Relaxed structures from a DFT study of the reaction Si-Si + NH3 → Si-NH2 + H-Si of one molecule with one Si-Si bond in silicon-rich hydrogenated amorphous silicon nitride (SiN:H) with 13% H (modelled as Si52N56H16)

They can include metastable forms, forms that only their symmetry keeps from distorting, and reference structures, such as a clean host or a free molecule. Many lattices were held, and may come from another functional. Learned potentials proposed many of the starting structures, and made any amorphous part.

A cell of the film with the gas or its products, at a minimum along the reaction's path (19 H, 57 N and 52 Si atoms), relaxed in r2SCAN+rVV10:
128
Lattice="10.9977 -0.0205 -0.093 -0.0211 11.4647 -0.0557 -0.0921 -0.0551 11.6884" pbc="T T T"
N 9.836 7.191 -0.075
H 3.588 1.715 0.029
N 7.236 10.722 0.011
Si 1.986 4.721 0.13
N 0.918 1.179 0.219
Si 5.244 3.905 0.294
N 2.964 8.462 0.276
Si 8.838 11.135 0.394
Si 5.871 11.35 0.821
H 3.179 0.419 0.904
N 8.795 1.369 0.923
Si 7.46 5.715 0.908
N 3.356 1.422 0.981
Si 7.766 2.789 0.989
Si 8.819 8.203 0.986
Si 4.537 8.591 0.977
N 8.652 4.316 1.079
Si 1.518 8.337 1.244
N 0.938 9.995 1.215
H 4.651 3.067 1.295
N 5.779 5.281 1.281
H 4.206 1.554 1.526
N 3.005 4.826 1.647
N 9.287 9.804 1.608
N 4.842 10.19 1.642
Si 1.066 1.553 1.927
N 8.016 6.999 2.018
N 0.752 3.318 2.088
Si 10.14 4.125 2.156
Si 4.422 5.803 2.21
N 4.286 7.541 2.362
Si 10.754 10.28 2.369
N 10.812 0.525 2.541
N 6.865 2.63 2.529
Si 9.372 1.346 2.57
Si 6.594 0.949 2.875
Si 2.177 3.936 2.933
N 10.258 5.679 2.889
N 1.566 7.77 2.869
Si 4.212 10.928 3.124
N 9.47 2.943 3.2
N 8.189 0.482 3.413
Si 8.668 6.249 3.446
Si 2.597 1.105 3.628
Si 3.131 8.107 3.6
Si 0.666 6.466 3.707
Si 7.888 3.299 3.791
H -0.007 9.649 3.757
N 7.522 4.967 3.918
N 4.571 5.428 3.88
N 3.012 2.786 4.047
N 1.766 5.191 3.978
N 5.478 0.352 4.09
N 3.512 9.679 4.074
H 6.69 8.267 4.492
Si 5.997 5.12 4.79
Si 3.147 5.669 4.837
N 8.951 7.153 4.916
Si 8.41 0.774 5.076
N 2.938 7.309 5.127
N 2.21 0.325 5.178
N 7.876 2.423 5.293
H 9.818 0.615 5.459
N 5.49 3.616 5.514
Si 3.77 3.204 5.619
Si 10.521 6.57 5.606
Si 7.396 7.581 5.603
Si 3.036 10.345 5.607
H 9.445 9.615 5.75
N 7.385 11.04 5.715
Si 5.795 0.105 5.815
H 10.208 5.162 5.996
H 10.907 10.602 5.953
N 6.418 6.237 6.064
H 0.614 2.175 6.205
N 3.216 4.739 6.21
Si 1.751 1.295 6.547
Si 6.698 2.865 6.455
N 4.505 10.647 6.477
Si 2.194 7.673 6.636
Si 8.373 10.05 6.635
N 2.048 9.372 6.658
N 3.196 2.181 6.928
N 6.031 1.411 6.955
N 0.553 7.165 7.006
N 7.566 8.576 6.988
Si 0.608 10.218 7.249
N 7.063 4.008 7.715
Si 3.892 5.33 7.669
Si 6.21 5.555 7.671
N 3.231 6.94 7.813
N 1.359 0.217 7.863
N 8.825 11.029 7.999
H 8.188 0.322 8.227
H 7.977 3.991 8.165
N 10.638 9.291 8.326
Si 4.544 10.534 8.254
Si 6.857 8.34 8.505
Si 5.575 1.157 8.603
Si 3.607 2.476 8.623
Si -0.008 7.621 8.604
N 5.198 8.94 8.684
H 9.768 6.795 8.752
N 3.458 4.16 8.885
N 6.765 6.669 8.939
Si 3.958 7.781 9.127
Si 2.452 -0.028 9.19
Si 9.351 10.033 9.289
H 6.761 1.307 9.485
N 7.923 9.045 9.662
N 2.594 1.64 9.768
H 0.145 2.696 9.883
N 0.994 7.522 10.024
N 4.457 6.398 10.147
N 1.731 10.369 10.294
Si 3.696 4.879 10.438
Si 2.287 8.698 10.355
H 6.839 3.024 10.473
Si 6.108 6.614 10.646
H 9.21 7.011 10.749
Si 1.307 2.388 10.774
N 9.891 10.737 10.783
Si 7.224 9.028 11.261
H 5.073 0.445 11.429
N 6.53 2.957 11.438
Si 0.431 6.771 11.54
N 5.739 8.186 11.501
Si 0.566 10.914 11.451

A cell of the film with the gas or its products, at a minimum along the reaction's path (19 H, 57 N and 52 Si atoms), relaxed in r2SCAN+rVV10:
128
Lattice="10.9977 -0.0205 -0.093 -0.0211 11.4647 -0.0557 -0.0921 -0.0551 11.6884" pbc="T T T"
N 9.806 7.217 -0.047
N 7.157 10.752 -0.001
Si 1.946 4.744 0.151
N 1.145 1.157 0.308
Si 5.128 3.889 0.278
N 2.951 8.521 0.302
H 6.395 1.42 0.449
Si 8.78 11.153 0.4
H 3.604 0.664 0.585
Si 7.396 5.646 0.909
Si 5.923 0.022 0.99
N 8.789 1.378 0.95
H 4.495 2.733 0.981
Si 7.62 2.731 0.956
Si 8.75 8.197 1.011
Si 4.54 8.593 1.017
N 8.586 4.278 1.151
N 0.895 9.989 1.239
N 5.701 5.189 1.328
Si 1.501 8.348 1.265
N 9.229 9.822 1.608
N 2.986 4.78 1.659
N 4.946 10.143 1.711
Si 1.02 1.574 1.99
N 7.948 6.973 2.023
N 0.697 3.319 2.123
Si 10.062 4.125 2.185
Si 4.383 5.78 2.243
N 4.243 7.517 2.373
Si 10.7 10.282 2.377
N 10.796 0.536 2.572
Si 9.336 1.363 2.604
N 6.818 2.604 2.571
N 10.214 5.688 2.905
N 1.535 7.782 2.888
Si 6.571 0.932 3.002
Si 2.131 3.937 2.954
Si 4.288 10.914 3.133
N 9.445 2.944 3.26
N 8.195 0.486 3.492
Si 8.617 6.251 3.456
Si 2.686 1.133 3.592
Si 3.107 8.115 3.611
Si 0.623 6.475 3.717
H 10.919 9.62 3.669
Si 7.847 3.302 3.808
N 4.537 5.428 3.914
N 7.482 4.97 3.95
N 1.734 5.206 3.983
N 3.002 2.809 4.06
N 3.512 9.688 4.073
N 5.447 0.372 4.213
H 6.652 8.299 4.537
Si 5.968 5.132 4.823
Si 3.111 5.682 4.854
N 8.91 7.165 4.928
N 2.232 0.341 5.132
Si 8.409 0.805 5.148
N 2.911 7.322 5.14
N 7.84 2.442 5.331
H 9.808 0.663 5.564
Si 3.752 3.229 5.635
N 5.464 3.631 5.559
Si 10.483 6.587 5.617
Si 7.365 7.597 5.633
Si 3.034 10.357 5.6
H 9.416 9.61 5.782
N 7.38 11.065 5.785
Si 5.788 0.113 5.894
H 10.887 10.567 5.909
H 10.177 5.182 6.021
H 0.611 2.193 6.136
N 6.384 6.255 6.095
N 3.176 4.755 6.229
Si 1.735 1.306 6.495
Si 6.677 2.889 6.499
N 4.482 10.654 6.515
Si 2.169 7.692 6.646
N 2.033 9.391 6.652
Si 8.362 10.055 6.68
N 3.173 2.188 6.923
N 6.03 1.43 7.023
N 0.526 7.19 7.015
N 7.546 8.585 7.027
Si 0.574 10.214 7.222
Si 3.858 5.352 7.684
Si 6.179 5.576 7.705
N 1.308 0.232 7.81
N 7.025 4.032 7.754
N 3.204 6.965 7.829
N 8.825 11.046 8.035
H 8.189 0.343 8.251
H 7.881 3.976 8.302
N 10.623 9.308 8.34
Si 4.496 10.536 8.274
Si 6.845 8.358 8.548
Si 5.521 1.176 8.636
Si 3.548 2.504 8.614
Si -0.032 7.635 8.617
N 5.176 8.96 8.722
H 9.743 6.811 8.767
N 3.394 4.182 8.89
N 6.74 6.686 8.975
Si 2.373 -0.019 9.146
Si 3.94 7.79 9.151
Si 9.35 10.059 9.328
H 6.65 1.307 9.605
N 2.533 1.648 9.731
N 7.91 9.074 9.703
N 0.966 7.529 10.045
H 0.085 2.63 10.055
N 4.43 6.401 10.161
N 1.699 10.377 10.284
H 6.597 2.889 10.446
Si 3.631 4.905 10.445
Si 2.26 8.699 10.372
Si 6.086 6.609 10.681
Si 1.344 2.395 10.828
H 9.166 6.986 10.796
N 9.897 10.799 10.815
H 4.304 1.058 10.932
H 3.884 10.933 11.157
N 6.588 3.382 11.335
Si 7.169 9.047 11.294
N 5.697 8.184 11.507
Si 0.582 10.923 11.492
N 4.277 0.323 11.646
Si 0.393 6.79 11.566

A cell of the film with the gas or its products, at a minimum along the reaction's path (19 H, 57 N and 52 Si atoms), relaxed in r2SCAN+rVV10:
128
Lattice="10.9977 -0.0205 -0.093 -0.0211 11.4647 -0.0557 -0.0921 -0.0551 11.6884" pbc="T T T"
N 9.834 7.208 -0.097
N 7.183 10.757 -0.06
N 0.786 1.219 0.031
Si 1.962 4.684 0.113
H 3.214 1.449 0.291
Si 5.231 3.862 0.259
N 2.976 8.46 0.269
Si 8.805 11.15 0.339
Si 5.846 11.365 0.823
N 8.773 1.378 0.873
Si 7.768 2.8 0.944
Si 7.449 5.702 0.885
N 8.657 4.325 1.049
Si 8.801 8.219 0.951
Si 4.552 8.54 0.953
H 4.673 2.879 1.15
N 0.912 9.981 1.136
N 2.885 1.6 1.241
Si 1.515 8.344 1.217
N 5.778 5.229 1.274
N 3.032 4.799 1.623
N 9.252 9.828 1.566
N 4.936 10.109 1.65
Si 1.203 1.583 1.73
H 3.675 1.837 1.83
N 0.758 3.367 1.997
N 8.001 7.002 1.984
Si 10.154 4.141 2.112
Si 4.431 5.769 2.199
Si 10.747 10.308 2.28
N 10.874 0.549 2.367
N 4.289 7.512 2.353
Si 9.43 1.362 2.492
N 6.876 2.635 2.496
Si 6.631 0.956 2.838
H 3.266 0.267 2.919
Si 2.162 3.955 2.892
N 10.258 5.695 2.857
N 1.564 7.795 2.855
Si 4.397 10.762 3.142
N 9.499 2.949 3.157
N 8.242 0.5 3.361
Si 8.665 6.255 3.411
Si 3.129 8.084 3.587
Si 7.914 3.298 3.748
Si 0.661 6.481 3.683
H -0.016 9.71 3.689
Si 2.279 1.273 3.84
N 7.531 4.962 3.894
N 1.763 5.205 3.95
N 4.57 5.403 3.874
N 5.49 0.352 4.067
N 2.98 2.824 4.123
N 3.544 9.655 4.094
H 6.68 8.255 4.462
Si 6.006 5.108 4.772
Si 3.144 5.655 4.829
N 8.949 7.158 4.885
Si 8.451 0.778 5.025
N 2.936 7.298 5.116
N 2.233 0.321 5.267
N 7.893 2.419 5.251
H 9.857 0.624 5.421
N 5.504 3.609 5.519
Si 10.519 6.578 5.584
Si 7.394 7.575 5.573
Si 3.074 10.333 5.632
Si 3.789 3.221 5.665
H 9.476 9.6 5.721
N 7.421 11.034 5.652
Si 5.836 0.108 5.81
H 10.202 5.171 5.974
N 6.422 6.232 6.041
H -0.064 10.638 6.067
N 3.217 4.749 6.222
H 0.665 2.181 6.263
Si 6.735 2.862 6.434
N 4.548 10.65 6.474
Si 1.789 1.299 6.648
Si 2.202 7.664 6.63
Si 8.394 10.041 6.591
N 2.073 9.369 6.667
N 6.088 1.402 6.948
N 3.248 2.176 6.964
N 0.559 7.162 6.988
N 7.564 8.579 6.95
Si 0.627 10.215 7.268
Si 6.224 5.547 7.648
N 7.098 4.01 7.688
Si 3.904 5.333 7.679
N 3.239 6.94 7.807
N 1.376 0.205 7.914
N 8.836 11.017 7.955
H 8.012 4.005 8.139
H 8.212 0.322 8.177
N 10.638 9.274 8.312
Si 4.581 10.537 8.259
Si 6.86 8.332 8.471
Si 5.64 1.155 8.604
Si 0.002 7.608 8.594
Si 3.681 2.473 8.655
H 9.78 6.778 8.739
N 5.207 8.931 8.664
N 3.481 4.155 8.888
N 6.779 6.661 8.91
Si 3.965 7.78 9.122
Si 2.499 -0.038 9.217
Si 9.339 10.02 9.253
H 6.834 1.292 9.474
H 0.273 2.769 9.633
N 7.91 9.043 9.627
N 2.668 1.625 9.777
N 1.005 7.508 10.013
N 4.468 6.389 10.126
Si 2.293 8.689 10.348
N 1.733 10.348 10.268
H 6.897 3.117 10.431
Si 3.689 4.88 10.443
Si 6.121 6.599 10.615
Si 1.306 2.402 10.656
H 9.215 7.023 10.724
N 9.854 10.715 10.74
Si 7.204 9.046 11.223
N 6.554 2.983 11.377
Si 0.537 10.929 11.379
Si 0.431 6.759 11.532
N 5.742 8.166 11.468
H 4.899 0.534 11.586

A cell of the film after the reaction (19 H, 57 N and 52 Si atoms), relaxed in r2SCAN+rVV10:
128
Lattice="10.9977 -0.0205 -0.093 -0.0211 11.4647 -0.0557 -0.0921 -0.0551 11.6884" pbc="T T T"
N 9.812 7.228 -0.08
H 4.956 0.667 -0.025
N 7.141 10.772 -0.018
Si 1.965 4.74 0.117
Si 5.148 3.851 0.306
N 2.961 8.46 0.28
Si 8.771 11.175 0.348
N 8.712 1.423 0.841
Si 7.399 5.72 0.909
Si 5.8 11.386 0.879
Si 7.702 2.828 0.953
Si 8.779 8.239 0.969
Si 4.524 8.587 0.999
N 8.608 4.35 1.055
N 0.93 10.038 1.103
H 2.911 0.645 1.222
H 4.587 2.804 1.162
Si 1.508 8.377 1.231
H 3.23 2.231 1.314
N 5.736 5.204 1.307
Si 0.9 1.733 1.453
N 3.011 4.765 1.645
N 9.259 9.847 1.571
N 2.619 1.498 1.705
N 4.816 10.181 1.688
N 0.71 3.395 1.978
N 7.97 7.02 2.001
Si 10.095 4.191 2.112
N 10.811 0.63 2.163
Si 4.404 5.778 2.228
Si 10.759 10.377 2.23
N 4.261 7.515 2.368
Si 9.362 1.413 2.459
N 6.854 2.641 2.521
Si 6.611 0.952 2.881
Si 2.158 3.918 2.948
N 10.24 5.729 2.858
N 1.548 7.833 2.874
N 9.477 2.979 3.149
Si 4.228 10.897 3.206
N 8.253 0.51 3.352
Si 8.645 6.282 3.428
H 1.212 1.181 3.618
Si 3.129 8.103 3.627
Si 0.655 6.499 3.696
H 0.05 9.924 3.685
Si 2.653 1.068 3.756
Si 7.893 3.316 3.765
N 7.517 4.982 3.905
N 4.556 5.422 3.902
N 1.74 5.196 3.957
N 5.533 0.339 4.117
N 3.027 2.796 4.084
N 3.614 9.617 4.173
H 6.665 8.266 4.492
Si 5.996 5.119 4.796
Si 3.121 5.649 4.848
N 8.94 7.176 4.899
Si 8.499 0.787 5.017
N 2.883 7.284 5.137
N 7.92 2.424 5.255
N 2.448 0.281 5.364
H 9.921 0.652 5.369
N 5.522 3.606 5.526
Si 3.8 3.202 5.634
Si 10.51 6.592 5.598
Si 7.386 7.587 5.597
N 7.503 11.023 5.641
Si 3.183 10.288 5.723
Si 5.908 0.073 5.825
H 9.545 9.564 5.777
H 10.191 5.185 5.986
N 6.422 6.238 6.068
H 0.013 10.628 6.078
H 0.756 2.134 6.211
N 3.221 4.727 6.224
Si 6.756 2.854 6.439
N 4.684 10.571 6.536
Si 1.883 1.272 6.628
Si 8.443 10.031 6.607
Si 2.2 7.655 6.669
N 2.142 9.357 6.771
N 6.165 1.374 6.966
N 3.319 2.188 6.978
N 0.545 7.18 7.006
N 7.582 8.583 6.978
Si 0.684 10.233 7.304
N 7.111 4.006 7.695
Si 3.914 5.311 7.678
Si 6.236 5.541 7.672
N 3.242 6.911 7.83
N 1.416 0.232 7.946
N 8.846 11.03 7.965
H 8.211 0.33 8.16
H 8.013 3.987 8.168
N 10.647 9.303 8.337
Si 4.656 10.527 8.303
Si 6.875 8.323 8.496
Si 5.721 1.151 8.623
Si 3.775 2.473 8.643
Si -0.013 7.633 8.608
N 5.225 8.906 8.716
H 9.76 6.813 8.757
N 3.512 4.147 8.909
N 6.795 6.653 8.945
Si 3.969 7.766 9.137
Si 2.563 -0.037 9.214
Si 9.328 10.034 9.262
H 6.917 1.312 9.492
H 0.468 2.93 9.463
N 7.901 9.063 9.655
N 2.781 1.619 9.775
N 0.991 7.524 10.028
N 4.475 6.391 10.156
N 1.757 10.354 10.256
H 6.76 3.05 10.436
Si 2.299 8.686 10.355
Si 1.42 2.457 10.513
Si 3.684 4.893 10.453
Si 6.114 6.623 10.651
H 9.187 7.03 10.745
N 9.828 10.737 10.75
Si 7.175 9.069 11.249
Si 0.522 10.935 11.307
N 6.476 3.01 11.408
N 0.679 1.224 11.506
Si 0.406 6.799 11.548
N 5.721 8.189 11.517
